- bare monoclinic-phase HfO2 (-111) substrate, surface O atom (bonded to 3 Hf, and to Sn of the adsorbate; 0.4 Å below the adsorbate-free surface's top heavy atom) beside intact adsorbed Sn(NMe2)4, adsorbate coverage of 0.76 per nm²: HSE06 ΔSCF on r²SCAN+rVV10 geometries (remark: its lab check passed, but had no case like this) core-level O 1s binding energy (from the vacuum level of the adsorbate-free surface, calibrated to one measured line) 535.20 eV, core-level O 1s binding-energy shift (relative to the substrate's own line) -0.29 eV
- Pt diffusion along the Σ11 (113)[1-10] symmetric tilt grain boundary in fcc Ir: PBEsol (remark: the same calculation in r2SCAN missed its lab check) energy of the substitutional Pt above the most stable state of Pt there 0.00 eV, energy of the pair of substitutional Pt and a vacancy on Ir sites above the most stable state of Pt there 1.50 eV
- initially bare Mo(100), then modified (added S: 2.5 per nm²), recoil ejection of Mo from the surface, kick along the outward normal to the Mo atom, which has 9 Mo-Mo and 1 Mo-S bonds to the surface and lies 0.98 Å below the highest atom, 0.79 nm² cell at 0 K, one trajectory after a recoil of 7.046 eV: r²SCAN molecular dynamics kinetic energy of the Mo along the normal (at 162.98 fs) 0.72 eV, kinetic energy of the Mo along the normal (at 209.69 fs) 0.51 eV, kinetic energy of the Mo along the normal (at 260.65 fs) 0.40 eV
- monoclinic gallium oxide, Ca_Ga-V_O complex, O site with 3 Ga neighbours at a mean 1.91 Å and Ga site with 6 O neighbours at a mean 2.00 Å, magnetic moment 0 μ_B at q = +1 and 1 μ_B at q = 0: HSE06 (remark: one charge is never the lowest (negative U); one vibration describes it poorly; from an extrapolated curve; such barriers missed their lab check, and real ones can be far lower) classical capture barrier from the configuration-coordinate curves (electron capture at charge +1) 0.43 eV, Marcus capture barrier (electron capture at charge +1) 0.24 eV
- otherwise H-covered 3C-SiC(001)-2×1, band of the bend of SiH bonded to two C and Si (the lower in wavenumber of 2 such; one mode per cell) beside the reacting site before the step C2H2(g) → C2H2* (at the two atoms of one dimer (bare Si and bare Si)), simulation cell of 1.5 nm²: rev-vdW-DF2 (remark: not checked against measurements; less sure, as it couples to atoms that were held) infrared intensity (per cell, field normal to the surface) 0.4 km/mol
- non-crystalline In-Ga oxide of metal composition In:Ga = 3:1, O atom (bonded to 4 In at 2.06 to 2.27 Å), quenched structure 5, no defects: r²SCAN (remark: such values missed their lab check; a learned potential made the glass) quadrupole coupling C_Q of ¹⁷O -1.61 MHz, field-gradient asymmetry η 0.70
- SiO2(101) (α-cristobalite, single SiOH: 4.9 nm⁻²), surface O atom (bonded to Si, and to Al of the adsorbate; 0.3 Å below the adsorbate-free surface's top heavy atom) beside the adsorbed product of the step O-AlEt2* + O3 → O-AlEt(OOOEt)* (earlier: AlEt3 monomer binds at O-H and loses Et as C2H6), adsorbate coverage of 0.61 per nm²: HSE06 ΔSCF on r²SCAN+rVV10 geometries (remark: its lab check passed, but had no case like this; the product may have lower forms) core-level O 1s binding energy (from the vacuum level of the adsorbate-free surface, calibrated to one measured line) 536.67 eV, core-level O 1s binding-energy shift (relative to the substrate's own line) -1.28 eV
- F-adsorbed cubic TaN(100) (θ = 7.8 F/nm², initially adsorbate-free surface), reaction HF(g) → F(surface) + 1/2 H2(g), cell area 0.77 nm²: rev-vdW-DF2//r²SCAN+rVV10 (remark: not checked against measurements; r2SCAN+rVV10's magnetism here may be an artefact; the starting surface has a lower form) mean reaction energy (from zero up to this coverage) -1.75 eV
- ruthenium (Ru) [#194], atomic iodine adsorbed on the (0001) surface, I adsorbed at the A-type step (close-packed, square microfacet) of unreconstructed (01-19), steps alternating A/B, terraces 10.5 Å wide on average, 8.1 Å of step per I, coordinated to 2 Ru at the step edge, 2 at the step foot and 1 on the terrace: r²SCAN+rVV10 on rescaled PBEsol geometries (remark: not checked against measurements) energy relative to its best terrace site -0.12 eV
- HfCp(NMe2)3 adsorbed on bare hexagonal La2O3(0001), adsorbed as the whole molecule, 0.83 per square nanometre: HSE06-D3//r²SCAN+rVV10 (remark: not checked against measurements) adsorption energy (negative if bound) -2.71 eV
- initially bare GaN(10-10), after replacing 1.0 N per nm² by 3 F each, 0.99 nm² cell: r²SCAN+rVV10 mean Bader charge before the modification (surface Ga bonded to 1 F of the added atoms) 1.62 e, mean Bader charge after the modification (surface Ga bonded to 1 F of the added atoms) 1.78 e, mean length of the intact back bonds to N before the modification (surface Ga bonded to 1 F of the added atoms) 1.919 Å, mean length of the intact back bonds to N after the modification (surface Ga bonded to 1 F of the added atoms) 1.934 Å
- adsorbate-free α-Al2O3(0001), ordered monolayer of the phosphonic acid C11H26NO3P (R-PO(OH)2 → RPO3H* + H*, R = 11-aminoundecyl, H* on a surface anion), 5.11 molecules per square nanometre, with 1 in the computational cell: rev-vdW-DF2 (remark: this kind of calculation missed its lab check; protons moved, so the layer isn't quite the equation's product; includes a rearrangement of the surface) monolayer thickness (from the uncoated surface's top atom to the molecules', not counting H) 15.9 Å
- NH2/H-terminated Si(100)-(2×1) (one of each per dimer, all NH2 on the same side of the dimer row), band of the Si-N stretch of NH2 bonded to Si (4 modes per cell), simulation cell of 1.2 nm²: r²SCAN+rVV10 mean length of the stretching bonds 1.744 Å, Cartesian force constant between the bond's two atoms (along the bond) 19.9 eV/Å²
- SiH3Cl* → SiH2Cl* + H* on F-precovered, Si-terminated TaSi2(10-12) (15.7 F/nm²), A = 1.53 nm²: harmonic transition-state theory on r²SCAN+rVV10//rev-vdW-DF2 (remark: the same calculation in rev-vdW-DF2 missed its lab check on clean surfaces' barriers; the surface itself rearranges; the layer rearranges into a lower form than its reference; an adsorbed state may be short-lived; it may split as it lands; the layer has a lower arrangement that the search missed; counts from the reactant's rearranged layer; the top may be too high, as its layer is in a higher form than the reactant's; the search may have missed a lower arrangement of the layer; may include a further rebuilding of the surface; the saddle is mainly another motion than the bond's breaking) log10 of the forward rate constant in s⁻¹ (200 °C) 0.4, log10 of the forward rate constant in s⁻¹ (300 °C) 2.1, log10 of the forward rate constant in s⁻¹ (400 °C) 3.4
- osmium monosilicide (OsSi) [#221], free-standing wire, 0.87 nm across and running along [111],, modeled as a periodic Os12Si12 cell of 24 atoms: PBEsol on rescaled r²SCAN geometries (remark: this method missed its lab check on elements' work functions) work function 5.00 eV
- OH-terminated m-ZrO2(-111) (4.5 bridging OH nm⁻²), Cl atom (bonded to Si) of intact adsorbed SiCl4, adsorbate coverage of 0.75 per nm²: r²SCAN+rVV10 (remark: partly dissociated, with a bond stretched by over 18%; a bond of the surface opens) bond length Cl-Si 2.15 Å, height above the adsorbate-free surface's top heavy atom 3.2 Å
- otherwise clean AlN(10-10), reaction SiH2Cl2(g) + NH2* → NH(SiH2Cl)* + HCl(g) (exchange with a surface group; the two bonds swap partners) at a surface Al atom, hydrogen attached to an adjacent nitrogen atom, in-plane cell area 1.23 nm²: r²SCAN+rVV10 (remark: not checked against measurements; the reference surface relaxed to a lower form; the surface rearranged as it relaxed) adsorption energy before reaction (negative if bound) -3.27 eV, reaction energy (from the separated reactants to the separated products) -0.04 eV